DFT results

Task: estimate the r2SCAN result for RhNiSi$_{2}$ (space group P4mm, No. 99).
Answer: formation energy -0.57 eV per atom

Q: What does PET-OMat-S (machine-learned potential) give for neutral H$_{i}$ in Pt$_{5}$AlSn (space group P4/mmm, No. 123) (28-atom cell, from the pure elements)?
A: The ΔE$_{f}$ is 0.11 eV.

Task: estimate the PBEsol result for CdZn$_{3}$Te$_{4}$(010) (space group Cm, No. 8) (4.4 Å film).
Answer: surface formation energy 0.25 J/m^2

Q: What does r2SCAN give for neutral V$_{N}$ in La$_{2}$NTe (space group Cccm, No. 66) (32-atom cell)?
A: The average outward movement of the atoms coordinating the defect site is 0.178 Å and the greatest distance moved by any host atom is 0.180 Å.

Q: What does r2SCAN give for Si substituting for In in Fr2LiInCl6 (space group Fm-3m) (1 in 4)?
A: The unit-cell parameter a is 10.40 Å, the average distance from the dopant site to its 6 nearest neighbors is 2.409 Å and the change in average atomic volume is -1.109 %.

Task: estimate the PBEsol result for Ru3Ga2Al (space group Cmmm).
Answer: softest optical mode frequency at q = 0 (negative if unstable) 83.03 cm⁻¹

Q: What does PBEsol give for AcHO$_{2}$(100) (space group P2$_{1}$/m, No. 11) (8.7 Å film)?
A: The conduction band minimum below the vacuum level is 1.54 eV.

Q: What does r2SCAN give for neutral V$_{C}$ (next to 6 Ti) in Ti$_{3}$WAl$_{2}$C$_{2}$ (space group P3m1, No. 156) (32-atom cell, from the pure elements)?
A: The ΔE$_{f}$ is 3.19 eV.